baddeleyite-type hafnium(IV) oxide, Te substituting for O, 4-coordinate O site, mean O–Hf bond length 2.20 Å, spin-only moments 1 μB (charge +5) and 0 μB (charge +4), charge +4 in a higher-lying local minimum
functional: r2SCAN
remark: it has rearranged away from the named sites; one charge is never the lowest (negative U); an unsure charge correction; such values missed their lab check
emission width at 0 K (electron capture at charge +5): 0.46 eV